DFT results

hexagonal cobalt metal (P63/mmc), randomly distributed N interstitials, 3.1 defects per 100 lattice sites, initialized ferromagnetically, no phonons, orientationally averaged | PBEsol + Kubo-Greenwood (remark: not checked against measurements) | single-spin-channel residual resistivity ρ_0 (spin parallel to the initial magnetisation) 58 micro-ohm cm | residual electrical resistivity of the down-spin subband alone (initial moments taken as spin up) 48 micro-ohm cm
the reaction RhCl(PF3)2* → Rh(PF3)2* + Cl* on Si-terminated MnP-type RhSi(011) (axes b < a < c) | harmonic transition-state theory on r2SCAN+rVV10//rev-vdW-DF2 (remark: the same calculation in rev-vdW-DF2 missed its lab check on barriers; the barrier may be too low, as DFT didn't follow the whole path; it probably has a faster way to split) | lg(k_fwd/s⁻¹) at 200 °C 5.5 | lg(k_fwd/s⁻¹) at 300 °C 6.7 | lg(k_fwd/s⁻¹) at 400 °C 7.6 | log10 of the reverse rate coefficient in s⁻¹ per surface site at 300 °C, for unit coverages of the reacting species 1.7 | log10 of the reaction probability per incident gas molecule at 300 °C 0.0
aminated m-HfO2(001) with 3.8 bridging NH2/nm² and 3.8 bridging OH/nm², surface O atom (bonded to H and 2 Hf; donating an H bond to Br; 0.4 Å below the adsorbate-free surface's top heavy atom) beside reacted HBr (split into Br (on Hf) and H (on O)), at a coverage of 0.95/nm² | r2SCAN ΔSCF on r2SCAN+rVV10 geometries (remark: its lab check passed, but had no case like this; the surface is metastable, as it has a lower form; other products may be lower) | E_B(O 1s) (adsorbate-free surface E_vac = 0, calibrated to one experimental line) 536.11 eV | ΔE_B(O 1s) relative to the substrate line 1.40 eV | initial-state contribution to the substrate-referenced oxygen 1s binding-energy shift 0.59 eV | ΔBE_final(O 1s) vs. substrate peak 0.81 eV
the gas-phase reaction ZnCl(OCH2CF3) → ZnCl + OCH2CF3 | ωB97M(2)//PBE0-D3(BJ) (remark: not checked against measurements) | bond-breaking enthalpy at 298 K 369.6 kJ/mol